Calculated properties

GaBr2 (gallium bromide) (space group C2/m), at 1.5 GPa
functional: rev-vdW-DF2
mean electron effective mass: 0.32 electron masses

orthorhombic inverse perovskite Sr3SiO
functional: DFT (PBEsol)
remark: doubtful: the gap is so narrow that the bands may be inverted
mean electron effective mass: 0.12 electron masses

Cu2HgSiS2Se2 (space group Fmm2)
functional: HSE06 hybrid DFT
mean electron effective mass: 0.17 electron masses

α-cristobalite GeO2 (space group P41212), -1.6% uniaxial strain along [110]
functional: DFT (PBEsol)
mean electron effective mass: 0.45 electron masses

LiAgHgSiS4 (space group Pc)
functional: DFT (PBEsol)
mean electron effective mass: 0.25 electron masses

C13H10N4Te5 (space group C2), +1.5% biaxial strain in the (010) plane
functional: r2SCAN+D4+SOC
remark: doubtful
mean electron effective mass: 2.97 electron masses

SeBr3 (space group Cm)
functional: GLLB-SC
remark: doubtful
mean electron effective mass: 2.10 electron masses

C20H14N4 (space group P-1), at 3 GPa
functional: HSE06+D3(BJ)
mean electron effective mass: 1.60 electron masses

C8H8Cl4 (space group P21/c)
functional: HSE06+D3
mean electron effective mass: 3.17 electron masses

Cs4Ag2PAs (space group Amm2)
functional: DFT-LDA
mean electron effective mass: 0.30 electron masses

3R-CuAlO2, -1% uniaxial strain along [0001]
functional: LAK
mean electron effective mass: 0.73 electron masses

PbHfSe3 (lead hafnium selenide) (space group Pm-3m)
functional: r2SCAN meta-GGA
mean electron effective mass: 0.22 electron masses